| Compound | Space group | measured | Theory | Remark | Formation energy from the elements [eV per atom] |
|---|---|---|---|---|---|
| SnAu5 | C2/m | SnAu5 (ζ′, hcp, R32): formation enthalpy -34.8 kJ/mol | DFT (r2SCAN) | - | 0.0 |
| PtPd2Al | P4/mmm | - | rev-vdW-DF2 | - | -0.6 |
| ZnAgAuHf | F-43m | - | SCAN | - | -0.4 |
| CuCd2Pt3 | P-3m1 | - | DFT-LDA | - | -0.2 |
| SnAgSc2 | Fm-3m | - | SCAN | doubtful: it includes the strain energy of another functional's geometry | -0.6 |
| yttrium orthovanadate | I41/amd | - | DFT-LDA | - | -3.4 |
| Al2Zn2La | I4/mmm | - | PET-OMat-S (machine-learned potential) | - | -0.5 |
| ordered AsSeI0.75Br0.25 | Cm | - | MACE-MPA-0+D3(BJ) (machine-learned potential) | - | -0.4 |